First-principles data

Mg3Ag2Ga4Al2 in P-3m1, neutral Vac(Mg) (13-fold site), 44-atom cell / HSE06 / density of states within about 0.4 eV of the Fermi energy: 0.247 states/eV per atom
BaPdPb3 in Fmm2 / HSE06 / density of states within about 0.4 eV of the Fermi energy: 0.338 states/eV per atom
Pt4Cu5Al in P-1 / optPBE-vdW / density of states within about 0.4 eV of the Fermi energy: 0.380 states/eV per atom
ZrIn2Ga in P4/mmm, neutral Vac(Ga), 32-atom cell / r2SCAN+SOC / density of states within about 0.4 eV of the Fermi energy: 0.418 states/eV per atom
Au3Cu in Pm-3m, Nb substituting for Cu, 1 in 8 / PBEsol / density of states within about 0.4 eV of the Fermi energy: 0.442 states/eV per atom
W8Cr in I4/mmm / HSE06 / density of states within about 0.4 eV of the Fermi energy: 0.344 states/eV per atom
Zr3CuP in Cmcm / r2SCAN / density of states within about 0.4 eV of the Fermi energy: 0.788 states/eV per atom
PtNiAl3 in P3m1 / r2SCAN / density of states within about 0.4 eV of the Fermi energy: 0.218 states/eV per atom
A15 Nb3Si, Hf(Nb), 1 in 24 / optB86b-vdW / density of states within about 0.4 eV of the Fermi energy: 1.089 states/eV per atom
ditungsten carbide in P-31m, Br(C) (site 1 of 2), 1 in 9 / SOGGA / density of states within about 0.4 eV of the Fermi energy: 0.546 states/eV per atom
Nb14RuPt in Cmmm, neutral Nb vacancy (site 4 of 6), 32-atom cell / PBEsol / density of states within about 0.4 eV of the Fermi energy: 1.007 states/eV per atom
CaYIr4 in F-43m, neutral H(i), 24-atom cell / HSE06 / density of states within about 0.4 eV of the Fermi energy: 0.553 states/eV per atom